Compound & Symmetry & Theory & Enthalpy of formation [eV/atom] \\
\hline
Al5Mn2 & P4/mbm & PBE & -0.20 \\